Simulation summary

Calculations on the Au_{Nb} defect in Nb2AlC MAX phase (P63/mmc, hexagonal) (site fraction 1/16) with r2SCAN yield a unit cell dimension a of 3.100 angstrom, a c-axis lattice parameter of 14.10 angstrom, a mean distance between the dopant and its 3 nearest neighbours of 2.507 angstrom and a change in cell volume per atom of 0.728 %.

With LDA, we obtain for Sc5MnCu4(110) (P4/mmm, tetragonal) (t_film = 6.7 Å) (remark: doubtful) a magnetic moment per atom of 0.29 Bohr magnetons per atom.